Calculated properties

Crystal  Functional  Cell volume per atom [A^3/atom]
rhombohedral Ni3C  PBEsol  9